Simulation summary

Crystal; Symmetry; Functional; Enthalpy of formation [eV per atom]
HfTi2Nb4Mo; R-3m; DFT (PBEsol); 0.0
CoScTe; F-43m; r2SCAN+rVV10; -0.8
In3TaS2; R3m; r2SCAN+rVV10; -0.7
KTlY2Hg2Te6; Pmmn; r2SCAN meta-GGA; -1.0